{"formula": "Ga9Ni2Mg3", "sg": "Immm", "xc": "r2SCAN", "shortest Ga–Ga distance [Å]": 2.53, "shortest Ni–Ga distance [Å]": 2.56, "shortest Mg–Ni distance [Å]": 2.79, "shortest Mg–Ga distance [Å]": 2.92}
{"formula": "Ca2NiRhSi2", "sg": "P-4m2", "xc": "r2SCAN", "ε″ (interband, 0.5 eV)": 41, "ε″ (interband, 0.75 eV)": 30, "ε″ (interband, 1 eV)": 19, "ε″ (interband, 1.25 eV)": 17, "ε″ (interband, 1.5 eV)": 16, "ε″ (interband, 2 eV)": 15}
{"formula": "Na2LiInBr4", "sg": "Cmcm", "xc": "r²SCAN+rVV10", "magnitude of the Li quadrupole coupling constant [MHz]": 0.0082, "Li NQR frequency ν_NQR (highest line) [MHz]": 0.0043, "main component Vzz of the EFG tensor at In [×10²¹ V/m²]": 1.06, "(Vxx − Vyy)/Vzz at the In site": 0.96, "magnitude of the In quadrupole coupling constant [MHz]": 19.7, "In NQR frequency ν_NQR (highest line) [MHz]": 3.03}
{"formula": "NpNi2Tl2S4", "sg": "C2/m", "xc": "r²SCAN shifted to the HSE06 gap", "long-wavelength index of refraction": 3.08, "high-frequency dielectric constant ε∞": 9.51, "real refractive index (589 nm)": 3.76, "Δn(λ → ∞)": 0.584, "double refraction for 589 nm light": 0.847, "photon energy hν at the 1 per micron onset of direct absorption [eV]": 1.79}